[HISS] hexagonal BN, B-site vacancy (VB), net spin 2 μB at charge -1 and 1 μB at charge -2 (remark: such values missed their lab check): vertical emission energy if radiative (electron capture at charge -1) = 0.93 eV, vertical photoionization energy (electron release from charge -2) = 3.25 eV, vertical emission energy if radiative (hole capture at charge -2) = 3.01 eV, vertical photoionization energy (hole release from charge -1) = 5.33 eV
[r²SCAN with semicore states] amorphous In-Ga oxide (In:Ga = 1:2), Ga atom (bonded to 5 O at 1.83 to 2.28 Å), defect-free, quenched sample 6 (remark: such values missed their lab check; a learned potential made the glass): quadrupole coupling C_Q of ⁷¹Ga = 16.7 MHz
[r2SCAN] PtAl2 [Fm-3m], dissolved In, rich limits set by the pure elements or spontaneous vacancies, ignoring other compounds (remark: this method missed its lab check): equilibrium activation energy of diffusion by Al vacancies, from its most stable site (Pt-rich) = 1.84 eV, equilibrium activation energy of diffusion by Al vacancies, from its most stable site (Al-rich) = 3.85 eV
[LAK on r²SCAN geometries] amorphous ternary oxide containing gallium and zinc in a mole ratio of 1 to 5, Zn atom (bonded to 3 O; 2.42 Å from the defect) at interstitial H (charge -1; as a hydroxyl; nearest metals Zn at 2.3 Å, Zn at 2.3 Å, Zn at 2.4 Å, Zn at 2.4 Å and Zn at 2.5 Å) (remark: such values missed their lab check; a learned potential made the glass; it may ionize in a larger cell; metals trap two of the electrons, and in HSE06 such forms are almost never as stable as charge +1; includes a lasting rearrangement of the glass): quadrupole coupling C_Q of ⁶⁷Zn = -23.4 MHz
[DD-r²SCAN] B1 MgO, Sc incorporated on the Mg sublattice (ScMg), net spin 0 μB at charge +1 and 1 μB at charge 0: transition level above valence band (+1/0) = 7.32 eV, transition level below conduction band (+1/0) = 1.30 eV
[HSE06-D3(BJ)//r²SCAN+rVV10 with a CCSD(T) cluster correction] Br-terminated Si(111) (one Br per surface Si atom), etch step (*Si)3SiBr + H2O(g) → (*Si)2SiBr(OH) + *SiH (H2O breaking the Si-Si back bond), 1.15 nm² cell (remark: not checked against measurements): adsorption energy before reaction (negative if bound) = -0.13 eV
[PBEsol] S grain-boundary diffusion in fcc Ir along the Σ5 (310)[001] symmetric tilt boundary (remark: the same calculation in r2SCAN missed its lab check): activation energy including any defect formation (along [001]) = 1.49 eV, activation energy including any defect formation (along [1-30]) = 1.43 eV, activation energy in the easiest direction minus the bulk's = -1.59 eV, activation energy in the easiest direction minus the bulk's, plus the segregation energy = -3.63 eV
[PBE0-D3(BJ)//ωB97X-D3(BJ)] gas-phase ion-pair formation e⁻ + SbMe2(NEtMe) → SbMe(NEtMe)⁺ + CH3⁻ + e⁻ (remark: not checked against measurements): thermochemical threshold energy at 0 K = 8.74 eV
[r2SCAN] Al substituting for Si at the coincidence interface of tetragonal MoSi2(110) with bcc Ta(110), one solute atom per 1.06 nm², matched at 3:7 surface cells, rotated by 24.7°, Ta strained by 1.4% and -3.1% (remark: this method missed its lab check; an idealized interface, with no sites tried inside the Ta; the conductor would break within itself first): Rice-Wang change in the work of separation per solute atom (negative if embrittling) (solute on the MoSi2 fracture surface) = -0.43 eV, change in the work of separation per area (solute on the MoSi2 fracture surface) = -0.06 J/m²
[DD-r²SCAN] ZnTe [F-43m, cubic], N incorporated on the Te sublattice paired with an interstitial H atom (N_Te–Hᵢ), in its lowest form at each charge (remark: not checked against measurements): relaxation volume (charge 0) = -22.0 Å³, slope of the formation energy with tensile biaxial strain in the (001) plane (charge 0) = 64 meV/%, slope of the formation energy with tensile strain under uniaxial stress along [110] (charge 0, minimum over orientations) = 7 meV/%, slope of the formation energy with tensile strain under uniaxial stress along [110] (charge 0, maximum over orientations) = 56 meV/%
[RPBE//r²SCAN+rVV10] NH₂/NH-terminated β-Si₃N₄(0001) (6.0 and 6.0 nm⁻², respectively), reaction N-WF3(NH2)2* + NH3 → N-WF2(NH2)3* + HF (co-reactant's ligand exchange; following N-H* + WF6 → N-WF5* + HF and then N-WF5* + NH3 → N-WF4(NH2)* + HF and then N-WF4(NH2)* + NH3 → N-WF3(NH2)2* + HF; the grafted W is bonded to one N of the surface; one surface proton has also moved), 1.50 nm² cell (remark: r2SCAN+rVV10 missed its lab check on barriers; a higher saddle may lie on the way; other bonds change too): activation barrier (largest rise from a minimum to a saddle) = 0.80 eV, overall barrier (largest rise from any state to a later one, desorption included) = 1.18 eV
[HISS] interstitial hydrogen near the Si₂N₂O/Si(001) heterointerface, 2.7 Å into the Si from interface 1, bonded to 1 N at charge +1, bonded to 1 Si at charge -1, Fermi level at the VBM of Si, against H2 molecules (remark: one site in one model; not checked against measurements): formation energy (charge 0) = 1.46 eV, formation energy (charge -1) = 2.43 eV